Calculated properties

According to HSE06, Zr-site Fe in free-standing 1T-ZrSe<sub>2</sub> single layer (remark: such sites, shapes and spins missed their lab check) has a total spin moment, charge state -1 of 5 μB, a distance from Fe to the nearest Se atom, charge state q = -1 of 2.63 Å, a Bader charge of Fe for the defect in charge state -1 of 1.24 e, a total spin moment, charge state -2 of 4 μB, a distance from Fe to the nearest Se atom, charge state q = -2 of 2.67 Å and a Bader charge of Fe for the defect in charge state -2 of 1.07 e.

At the r²SCAN level, an O atom (bonded to 2 In, 1 Ga and 1 Zn; 2.99 Å from the defect) at an O vacancy (charge 0; the missing O was bonded to 3 In and 1 Zn; nearest metals In at 2.0 Å, Zn at 2.4 Å, In at 2.5 Å, In at 2.5 Å and In at 3.0 Å) in amorphous In-Ga-Zn-O (In:Ga:Zn = 1:3:6) (remark: not checked against measurements; a learned potential made the glass; it may ionize in a larger cell; with the core hole its sign may differ) shows an initial-state O 1s core-level shift (CLS) from the mean O binding energy in the defect-free film of 0.12 eV and an O 1s binding energy shift in the initial-state approximation, relative to the same atom without the defect of 0.16 eV.

At the r2SCAN ΔSCF on r2SCAN+rVV10 geometries level, an F atom (in F5Mo; bonded to Mo; F-Mo 1.88 Å; one of 4 alike) of reacted MoF6 (split into F5Mo (on O) and F (on Hf)) on aminated m-HfO<sub>2</sub>(001) with 3.8 bridging NH<sub>2</sub>/nm² and 3.8 bridging OH/nm² (coverage 0.95 per nm²) (remark: its lab check passed, but had no case like this; the surface is metastable, as it has a lower form; other products may be lower) shows a F 1s core ionization energy (relative to the vacuum level of the surface with no adsorbate, calibrated using one experimental peak) of 689.40 eV.

According to LC-ωPBE-D3(BJ)/SMD//B3LYP-D4, the aqueous cleavage of the Si-O bond of Si(OH)2F-OH by HF with H3PO4 (3 further explicit waters, etchant at 1 mol/L, its parts already together, associative path) (remark: this method missed its lab check; in ωB97M-V/SMD it lies below a neighboring minimum, so is no barrier from that side) has a Gibbs free energy of the second transition state (H transfer) relative to the separated reactants at 25 °C of 23.4 kJ/mol.